compound	symmetry	system	method	result
TiCrC$_2$	P6$_3$/mmc, hexagonal	-	PBEsol	shear modulus 200 GPa; modulus of elasticity 494 GPa
Ho$_3$Ni$_2$Sn$_3$	Cmcm, orthorhombic	-	Meep, on r2SCAN	dense L/S contrast of the mask 93.2 %; mask ΔBF between two pitches 8.3 nm
ZnAl$_3$	Pm$\bar{3}$m, cubic	-	r²SCAN	degree of current spin polarization (negative when minority-spin dominated) 0.00 %; minimum directional plasma frequency 12.17 eV; maximum plasma frequency over all directions 12.17 eV; resistivity–mean free path product 5.5 10⁻¹⁶ Ω m²; ρλ along the best axis 5.5 10⁻¹⁶ Ω m²; resistivity–mean free path product along the least favorable axis 5.5 10⁻¹⁶ Ω m²
CaZn$_4$Se$_5$	P3m1, trigonal	(10$\bar{1}$0) surface	r²SCAN	surface energy γ 0.3 J m⁻²
MgZn$_4$S$_5$	P3m1, trigonal	-	DD-r2SCANH with spin-orbit coupling	computed band-gap energy 4.1 eV
AlTaO$_4$	C2/m, monoclinic	-	PBEsol	magnetic moment per atom 0.0 Bohr magnetons per atom
LaHgSn2	P4/mmm	-	r²SCAN	bulk modulus B$_0$ 59 GPa
monoclinic V6C5	C2/m	-	r²SCAN	crystallographic density D$_x$ 5.70 g/cc; E$_{hull}$ (compound itself excluded from the hull) -22 meV atom⁻¹; atomisation energy per atom 6.67 eV/atom; Fermi-level density of states 0.56 per eV per atom
Ga$_4$Te	I4/m, tetragonal	(101) surface	PBEsol	vacuum work function 4.3 eV
Zn$_5$Te$_4$S	Imm2, orthorhombic	-	perturbation theory (r2SCAN)	high-frequency dielectric constant used as input to AMSET 7.5
Mn$_2$Fe$_3$Al$_4$	P$\bar{3}$m1, trigonal	-	r²SCAN	mean atomic volume 13 A^3/atom
BaMn$_2$Si$_2$O$_7$	C2/c, monoclinic	-	r2SCAN+U	crystallographic density D$_x$ 4.15 g/cc; E$_{hull}$ (compound itself excluded from the hull) -5 meV atom⁻¹